Calculated properties

[TPSS] Mo4Ta3Hf (space group P4/mmm): density of states within about 0.2 eV of the Fermi level = 0.955 states/eV per atom
[HSE06+D3(BJ)] Hf3SSeTe4 (space group P3m1), under biaxial strain of -0.8% in the (0001) plane: density of states within about 0.2 eV of the Fermi level = 0.102 states/eV per atom
[r2SCAN meta-GGA] Al2PtNi (space group P4/mmm), shear strain of +4.5% between the [100] and [001] directions: density of states within about 0.2 eV of the Fermi level = 0.401 states/eV per atom, mean Fermi velocity = 6.795 10⁵ m/s, energy relative to the unstrained cell = 9.548 meV/atom, shear stress = 5.205 GPa
[N12] Al5CoWTi3 (space group P4mm): density of states within about 0.2 eV of the Fermi level = 0.767 states/eV per atom
[r2SCAN+D3(BJ)] ordered Hf0.5Ti0.5Te2 (space group P2/m): density of states within about 0.2 eV of the Fermi level = 0.304 states/eV per atom, energy relative to the P2/c structure = 0.610 meV/atom
[r2SCAN meta-GGA] SnNbS2Se2 (space group P-3m1), under biaxial strain of +1% in the (0001) plane: density of states within about 0.2 eV of the Fermi level = 0.371 states/eV per atom
[GGA-PBEsol] YScTi4Co2 (space group Pm), at 5 GPa: density of states within about 0.2 eV of the Fermi level = 1.210 states/eV per atom
[rev-vdW-DF2] Ga2Ir3Ti5 (space group P3m1), keeping the Ti5Cu3Ga2 lattice: density of states within about 0.2 eV of the Fermi level = 1.070 states/eV per atom
[r2SCAN meta-GGA] Sc4Se (space group Cmce): density of states within about 0.2 eV of the Fermi level = 1.195 states/eV per atom
[GGA-PBEsol] ZrMo4N4 (space group I4/m): density of states within about 0.2 eV of the Fermi level = 0.454 states/eV per atom
[vdW-DF-cx] In3Ir2RuSc3 (space group P-62m) (remark: doubtful): density of states within about 0.2 eV of the Fermi level = 0.820 states/eV per atom
[GGA-PBEsol] LaRuCoSi2 (space group I-4m2): density of states within about 0.2 eV of the Fermi level = 0.536 states/eV per atom, shear modulus (Hill average) = 84.11 GPa, Young's modulus (Hill average) = 209.2 GPa, elastic constant C11 = 257.7 GPa, elastic constant C12 = 111.3 GPa, elastic constant C13 = 86.95 GPa
[DFT-LDA] Al6NiTi (space group C2/m), under 10 GPa: density of states within about 0.2 eV of the Fermi level = 0.406 states/eV per atom
[HSE12s] Co3NiGe3Si (space group R3), under biaxial strain of -1.6% in the (10-10) plane: density of states within about 0.2 eV of the Fermi level = 0.257 states/eV per atom, energy relative to the unstrained cell = 6.670 meV/atom, mean in-plane stress, positive in tension = -6.011 GPa
[WC] Mg3NiMn2 (space group P4/mmm): density of states within about 0.2 eV of the Fermi level = 0.748 states/eV per atom, spin polarisation near the Fermi level = -56.49 %, largest spin moment on one atom = 3.215 μB
[WC] InZn2Sb2 (space group P-3m1): density of states within about 0.2 eV of the Fermi level = 0.332 states/eV per atom
[optB88-vdW] TlAuSc2 (space group P4/mmm): density of states within about 0.2 eV of the Fermi level = 0.875 states/eV per atom, mean Fermi velocity = 3.241 10⁵ m/s, shear modulus (Hill average) = 29.81 GPa, Young's modulus (Hill average) = 79.86 GPa, elastic constant C11 = 112.5 GPa, elastic constant C12 = 65.98 GPa
[MS2] SnGe (space group F-43m): density of states within about 0.2 eV of the Fermi level = 0.019 states/eV per atom
[M06-SX] tantalum disulfide (space group R-3m): density of states within about 0.2 eV of the Fermi level = 0.331 states/eV per atom, mean Fermi velocity = 7.749 10⁵ m/s
[r2SCAN meta-GGA] FeLaSi3 (space group I4mm), [110] axis strained by -4.5%, remaining dimensions unchanged: density of states within about 0.2 eV of the Fermi level = 0.425 states/eV per atom, uniaxial stress, positive in tension = -11.16 GPa
[rMS-RPBEl] Ga3Hg4MgCa2 (space group P-4m2), keeping the Ca2MgAu4Ga3 lattice: density of states within about 0.2 eV of the Fermi level = 0.375 states/eV per atom
[MS0] CdRhCl6 (space group R-3): density of states within about 0.2 eV of the Fermi level = 0.792 states/eV per atom
[SCAN] TaSiP (space group P4/nmm): density of states within about 0.2 eV of the Fermi level = 0.226 states/eV per atom
[HSE06 hybrid DFT] Ru6BSi2 (space group P-62m): density of states within about 0.2 eV of the Fermi level = 0.492 states/eV per atom